DFT results

one additional C atom incorporated in an amorphous TaC matrix, one amorphous cell, energetically most favourable site, Ta 2.04 Å, Ta 2.11 Å, Ta 2.23 Å, Ta 2.25 Å, Ta 2.28 Å nearby by r²SCAN (remark: a learned potential made the glass) => lowest of the three normal-mode frequencies of carbon in a rigid host 426 cm-1, intermediate of the three vibrational eigenfrequencies of the C atom in a static host 557 cm-1, ω_max of the three C vibrational modes in the frozen-host approximation 825 cm-1
one additional C atom incorporated in an amorphous W2C matrix, one amorphous cell, energetically most favourable site, W 2.05 Å, W 2.06 Å, W 2.08 Å, W 2.08 Å, W 2.10 Å nearby by r²SCAN (remark: a learned potential made the glass) => lowest of the three normal-mode frequencies of carbon in a rigid host 531 cm-1, intermediate of the three vibrational eigenfrequencies of the C atom in a static host 700 cm-1, ω_max of the three C vibrational modes in the frozen-host approximation 769 cm-1
an extra C atom in amorphous Ru37Ta37N26, in one cell, at the highest saddle of the easiest endless path, with nearby atoms Ru 1.86, Ru 1.87, Ta 2.10, Ru 2.18 Å away by r²SCAN (remark: a learned potential made the glass; no mode is imaginary here, as the unstable one also moves the host) => lowest of the three normal-mode frequencies of carbon in a rigid host 248 cm-1, intermediate of the three vibrational eigenfrequencies of the C atom in a static host 455 cm-1, ω_max of the three C vibrational modes in the frozen-host approximation 871 cm-1
one additional C atom incorporated in an amorphous WN matrix, one amorphous cell, energetically most favourable site, W 2.01 Å, W 2.01 Å, W 2.22 Å, W 2.22 Å, W 2.31 Å nearby by r²SCAN (remark: a most stable site has a host atom moved to another place, and a lower one may have been missed; a learned potential made the glass) => lowest of the three normal-mode frequencies of carbon in a rigid host 424 cm-1, intermediate of the three vibrational eigenfrequencies of the C atom in a static host 538 cm-1, ω_max of the three C vibrational modes in the frozen-host approximation 802 cm-1